First-principles data

According to r2SCAN on HSE06 geometries, Tc on In's site in bixbyite In2O3 [Ia-3] (charge +3, spin 1/2, on the In site with 6 O at a mean 2.19 Å, about C2 symmetry, nucleus: Tc with 6 O at 1.78 to 2.18 Å, part of the defect and with the most spin) (remark: not checked against measurements) has a ⁹⁹Tc nuclear quadrupole coupling constant (NQCC), eQV_zz/h of -14.7 MHz.